Simulation summary

According to r²SCAN, a (010)-oriented surface of Ti2HfMoC4 [C2/m, #12] (4.6 Å film) has a surface energy γ of 3.52 J/m^2. According to r2SCAN+D3(BJ)+SOC, the (110) surface of RhAuCuZn [F-43m] (6.4 Å film) has a surface energy γ of 1.99 J/m^2.